I2 La2 Te1 (space group R-3m) was studied in optB86b-vdW, where its magnetic moment equals 0.0 μB per atom.
Cs1 Lu1 Mg1 Se3 (space group Cmcm) was studied in r2SCAN+rVV10, where its magnetic moment equals 0.0 μB per atom.